Q: What does HSE06 ΔSCF on r2SCAN geometries give for an O atom (neighbours Ga at 1.87 Å (which has 4 O), Zn at 1.88 Å (4 O), Ga at 2.07 Å (5 O), Zn at 2.20 Å (4 O)) in low-density amorphous InGaZnO4 (5.53 g/cm³) (undefected host, quenched structure no. 2) (remark: not checked against measurements; a learned potential made the glass)?
A: The oxygen 1s core-level binding energy minus its mean value in the film without defects is 0.50 eV.

Task: estimate the r2SCAN ΔSCF result for H in an interstitial position neighboring an In-for-Hf substitution in baddeleyite-type hafnia (charge 0, atom: O with 2 Hf at 2.01 to 2.03 Å and 1 In at 2.23 Å, 2.2 Å from the defect) (remark: such values missed their lab check).
Answer: ΔEB(O 1s) relative to the same site in the perfect lattice -0.33 eV, O 1s binding energy minus its site-averaged value in the defect-free lattice -0.58 eV, initial-state component of the oxygen 1s XPS chemical shift, referenced to the same crystallographic site in the defect-free host -0.26 eV and core-hole screening component of the oxygen 1s XPS chemical shift vs. the same crystallographic site in the defect-free crystal -0.07 eV

Task: estimate the HSE06 ΔSCF on r2SCAN+rVV10 geometries result for an O atom (in C3H5O2; bonded to C, and to Zr of the surface) of reacted EtCOOH (split into C3H5O2 (on Zr) and H (on O)) on (-111)-oriented monoclinic ZrO2 after surface hydroxylation (4.5 × 10¹⁴ OH/cm² in bridging sites) (0.75 nm⁻² coverage) (remark: not checked against measurements; other products may be lower).
Answer: core-level O 1s binding-energy shift (relative to O bonded to C in gaseous EtCOOH) -1.93 eV

Task: estimate the r2SCAN ΔSCF on HSE06 geometries result for an O atom (bonded to 2 Zr at 2.03 to 2.09 Å and 1 Hf at 2.23 Å; 2.2 Å from the defect's centre; 2.8 Å into the orthorhombic Hf0.5Zr0.5O2 from the interface) at an O vacancy (charge +2; 1.8 Å into the orthorhombic Hf0.5Zr0.5O2 from the interface) in a stack of o-Hf0.5Zr0.5O2(100) on a-SiO2 (remark: atoms' shifts narrowly missed their lab check; one small model of the interface; the alloy is an ordered stand-in).
Answer: defect-induced shift in the O 1s binding energy of the same atom 0.92 eV

Task: estimate the PBEsol ΔSCF on r2SCAN geometries result for a N-for-O substitution in cuprite copper(I) oxide (charge -1, atom: O with 4 Cu at 1.83 to 1.87 Å, 3.7 Å from the defect) (remark: such values missed their lab check).
Answer: O 1s binding energy shift with respect to the pristine bulk -0.56 eV

Task: estimate the PBEsol ΔSCF on r2SCAN geometries result for H in an interstitial position neighboring a C-for-Al substitution in alpha-aluminum oxide in R-3c (charge +2, atom: O with 1 H at 1.01 Å and 3 Al at 1.88 to 1.91 Å, 1.0 Å from the defect) (remark: such values missed their lab check).
Answer: O 1s binding energy shift with respect to the pristine bulk 2.36 eV

Task: estimate the r2SCAN ΔSCF on HSE06 geometries result for an O atom (bonded to 1 H at 0.97 Å, 1 Si at 1.65 Å and 1 In at 2.30 Å; bonded to the added H; 1.0 Å into the amorphous SiO2 from the interface) at interstitial H (charge +1; 1.8 Å into the amorphous SiO2 from the interface) in a stack of amorphous InGaZnO4 capped with amorphous SiO2 (remark: atoms' shifts narrowly missed their lab check; one small model of the interface; includes a wider rearrangement of the stack; includes this model's interface dipole).
Answer: O 1s core-electron binding energy shift (ΔCEBE), zeroed at the interior average of the amorphous InGaZnO4 film without the defect 2.39 eV

Task: estimate the r2SCAN ΔSCF result for an O atom (bonded to 4 Al at 1.87 to 2.05 Å; 3.7 Å into the amorphous Al2O3 from the electrode's outer plane) in a stack of W(110)/amorphous Al2O3/W(110) stack (remark: atoms' shifts narrowly missed their lab check; one small model of the interface; the stack has a lower, rebuilt form; the shift's zero is unsure by a few tenths of an eV).
Answer: O 1s XPS chemical shift referenced to the average binding energy of amorphous Al2O3 sites 3 to 5.5 Å from the metal 0.18 eV